First-principles data

| Formula | Symmetry | Case | Theory | Remark | Result |
|---|---|---|---|---|---|
| Be13 Ca1 | Fm-3c | (111) surface, terminated by a half layer of Ca over 3 Be | r2SCAN | - | Δz of surface Ca (positive away from the slab center) 0.02 Å |
| Ge1 S2 Sc3 | Immm | (001) surface, terminated by ScS over ScGe | r2SCAN | - | Δz of surface S (positive away from the slab center) 0.04 Å; Δz of surface Sc (positive away from the slab center) -0.19 Å |
| Ca1 Fe1 N1 P1 | P4/nmm | (101) surface, terminated by Ca over Fe | r2SCAN | - | Δz of surface Ca (positive away from the slab center) -0.26 Å |
| Ca2 Ge1 Pt2 | C2/c | (110) surface, terminated by Ca over Pt | r2SCAN | - | Δz of surface Ca (positive away from the slab center) -0.14 Å |
| Ba2 Nb6 O21 Te2 | C2/m | (20-1) surface, terminated by a half layer of O over 3 O | r2SCAN | - | Δz of surface O (positive away from the slab center) -0.10 Å |
| Na2PdO3 | C2/m | (001) surface, ending in half a plane of Na over 3 O | r2SCAN | The ionisation energy lies outside the usual range, so it may be wrong | Δz of surface Na (positive away from the slab center) -0.33 Å |
| CaF2-type PtAl2 | - | (110) surface, terminated by PtAl2 over PtAl2 | r2SCAN | - | Δz of surface Pt (positive away from the slab center) -0.08 Å; Δz of surface Al (positive away from the slab center) -0.10 Å |
| Cl1 Cu1 H3 O3 Zn1 | P21/m | (001) surface, terminated by Cl over 3 H | r2SCAN+rVV10 | - | Δz of surface Cl (positive away from the slab center) -0.06 Å |
| As1 Ga1 Se5 Sr2 | Cmc21 | (010) surface, terminated by AsSe over Se | r2SCAN+rVV10 | - | Δz of surface As (positive away from the slab center) -0.37 Å; Δz of surface Se (positive away from the slab center) -0.09 Å |
| Ga1 La1 Pt1 | Pnma | (101) surface, terminated by LaPt over La | r2SCAN | - | Δz of surface Pt (positive away from the slab center) -0.49 Å; Δz of surface La (positive away from the slab center) -0.14 Å |
| γ-B | - | (011) surface, terminated by B over B, B and B | r2SCAN | - | Δz of surface B (positive away from the slab center) -0.47 Å |
| Hf2 Mo1 O6 | P-1 | (012) surface, terminated by O over O and Hf2MoO2 | r2SCAN+U | - | Δz of surface O (positive away from the slab center) -0.10 Å |
| Cu2CdGeTe4 | I-42m | (001) surface, ending in half a plane of Cu over 2 Te | r2SCAN+rVV10 | - | Δz of surface Cu (positive away from the slab center) -1.25 Å |
| Cr1 Fe2 Rh1 | I4/mmm | (112) surface, terminated by Cr1 Fe2 Rh1 over Cr1 Fe2 Rh1 | r2SCAN | - | Δz of surface Cr (positive away from the slab center) 0.04 Å; Δz of surface Rh (positive away from the slab center) -0.06 Å; Δz of surface Fe (positive away from the slab center) -0.02 Å |
| C2 Ca1 Mn1 O6 | R-3 | (01-12) surface, terminated by a half layer of O over a half layer of C2O2, a half layer of O and CaMn | r2SCAN+U | - | Δz of surface O (positive away from the slab center) -1.76 Å |
| S2 Se1 Zr1 | P21/m | (101) surface, terminated by S over Se | r2SCAN+rVV10 | - | Δz of surface S (positive away from the slab center) 0.04 Å |
| Be1 Mg1 S2 | I-42d | (102) surface, terminated by S over Mg2Be2S2 | r2SCAN | - | Δz of surface S (positive away from the slab center) 0.03 Å |
| C1 N1 Ti2 | P4/mmm | (110) surface, terminated by C1 N1 Ti2 over C1 N1 Ti2 | r2SCAN | - | Δz of surface Ti (positive away from the slab center) -0.10 Å; Δz of surface N (positive away from the slab center) -0.03 Å; Δz of surface C (positive away from the slab center) 0.06 Å |
| Ga2 O4 Zn1 | Imma | (110) surface, terminated by a half layer of Ga over ZnGaO4 | r2SCAN | - | Δz of surface Ga (positive away from the slab center) -0.85 Å |
| ZrTiInN | P-3m1 | (10-11) surface, ending in half a plane of N over In | r2SCAN | - | Δz of surface N (positive away from the slab center) -0.13 Å |
| CaCo2F6 | P-31m | (10-10) surface, ending in half a plane of CaF2 over CoF2 | r2SCAN+U | - | Δz of surface F (positive away from the slab center) -0.06 Å; Δz of surface Ca (positive away from the slab center) -0.49 Å |
| Ru2NbIn | Fm-3m | (110) surface, ending in Ru2NbIn over Ru2NbIn | r2SCAN | - | Δz of surface Ru (positive away from the slab center) -0.15 Å; Δz of surface Nb (positive away from the slab center) -0.15 Å; Δz of surface In (positive away from the slab center) 0.39 Å |
| Ba2 O4 Sc1 | I4/mmm | (103) surface, terminated by a half layer of ScO over Ba | r2SCAN | - | Δz of surface Sc (positive away from the slab center) -0.31 Å; Δz of surface O (positive away from the slab center) 0.17 Å |
| beta-TeO2 | Pbca | (001) surface, ending in half a plane of Te over half a plane of O, half a plane of O, half a plane of Te and Te | r2SCAN+rVV10 | - | Δz of surface Te (positive away from the slab center) -0.03 Å |